First-principles data

Q: What does r²SCAN+U give for K3CdPu2O9 (Cm)?
A: The occupation n_3p per K atom is 6.0, the mean energy of the filled potassium 3p states measured from the valence band edge is -12.20 eV, the occupation n_4d per Cd atom is 9.9, the mean energy of the filled cadmium 4d states measured from the valence band edge is -6.97 eV, the occupation n_6d per Pu atom is 1.6 and the mean energy of the filled plutonium 6d states measured from the valence band edge is -3.63 eV.

Q: What does r²SCAN+rVV10 give for orthorhombic BiMnSe2Br (Pnma)?
A: The occupation n_6s per Bi atom is 1.9, the mean energy of the filled bismuth 6s states measured from the valence band edge is -10.46 eV, the occupation n_6p per Bi atom is 2.3, the occupation n_3d per Mn atom is 5.3, the mean energy of the filled manganese 3d states measured from the valence band edge is -2.78 eV and the occupation n_4p per Se atom is 4.7.

Task: estimate the r²SCAN+rVV10 result for monoclinic Tl3La2NdTe6 (C2/m).
Answer: occupation n_5d per Nd atom 1.9, occupation n_5s per Te atom 1.7, mean energy of the filled tellurium 5s states measured from the valence band edge -10.72 eV, occupation n_5p per Te atom 4.5 and mean energy of the filled tellurium 5p states measured from the valence band edge -2.23 eV

Q: What does DFT-r2SCAN give for tetragonal LiAcOTe (P4/nmm)?
A: The occupation n_6d per Ac atom is 1.3, the mean energy of the filled actinium 6d states measured from the valence band edge is -2.75 eV, the occupation n_5f per Ac atom is 0.4, the mean energy of the filled actinium 5f states measured from the valence band edge is -2.22 eV, the occupation n_2p per O atom is 4.6 and the mean energy of the filled oxygen 2p states measured from the valence band edge is -2.61 eV.

Q: What does DFT-r2SCAN give for diopside (CaMgSi2O6) (C2/c)?
A: The occupation n_3p per Si atom is 0.9, the mean energy of the filled silicon 3p states measured from the valence band edge is -4.27 eV, the occupation n_2p per O atom is 5.3 and the mean energy of the filled oxygen 2p states measured from the valence band edge is -2.45 eV.

Task: estimate the r²SCAN+rVV10 result for BaDy2S4 (Pnma).
Answer: occupation n_5p per Ba atom 6.0, mean energy of the filled barium 5p states measured from the valence band edge -11.93 eV, occupation n_5d per Dy atom 1.8, occupation n_3p per S atom 4.9 and mean energy of the filled sulfur 3p states measured from the valence band edge -1.72 eV

Task: estimate the DFT-r2SCAN result for TiCoRhSi (F-43m).
Answer: occupation n_3p per Si atom 3.2 and centre of gravity of the occupied Si 3p states with respect to the Fermi energy -4.75 eV

Q: What does DFT-r2SCAN give for orthorhombic CaNi4Ge (Cmmm)?
A: The occupation n_3d per Ni atom is 8.9, the centre of gravity of the occupied Ni 3d states with respect to the Fermi energy is -1.82 eV, the occupation n_4s per Ge atom is 1.5, the centre of gravity of the occupied Ge 4s states with respect to the Fermi energy is -9.72 eV, the occupation n_4p per Ge atom is 3.3 and the centre of gravity of the occupied Ge 4p states with respect to the Fermi energy is -4.19 eV.